Within GGA-PBEsol, Ga2Al3As2Sb3 (R3m) is found to have an incompressibility of 58 GPa.
Within GGA-PBEsol, CsNaHgTe2 (I-4m2) is found to have an incompressibility of 19 GPa.
monoclinic Al2CaLaSi2 (C2/m, no. 12) was studied in GGA-PBEsol, where its incompressibility equals 68 GPa.
cubic PbSe4Zn3 (Pm-3m, no. 221) was studied in HISS, where its incompressibility equals 70 GPa.
monoclinic Ag4S3SeTe4Y4 (Cm, no. 8) was studied in MACE-MPA-0 (machine-learned potential), where its incompressibility equals 54 GPa.
monoclinic Mo3Se8Ta (Pm, no. 6) was studied in rVV10, where its incompressibility equals 50 GPa.
monoclinic Bi2SSb2Te5 (Cm, no. 8) was studied in SevenNet-l3i5+D3(BJ) (machine-learned potential), where its incompressibility equals 36 GPa.
orthorhombic Ag5MgPd6 (Cmmm, no. 65) was studied in EAM (force field) (remark: doubtful: it relaxed to a cell whose proportions differ from the given one's by over 8%), where its incompressibility equals 129 GPa.
Within r2SCAN+D3(BJ), monoclinic ordered In0.75Ga0.25S (Cm, no. 8) is found to have an incompressibility of 33 GPa.
tetragonal ordered MgS0.5Te0.5 (I-42d, no. 122) was studied in HSE, where its incompressibility equals 48 GPa.
hexagonal In2Rh (P-62m, no. 189) was studied in GGA-PBEsol, where its incompressibility equals 115 GPa.
Within GGA-PBEsol, hexagonal CaGeSr (P-62m, no. 189) is found to have an incompressibility of 36 GPa.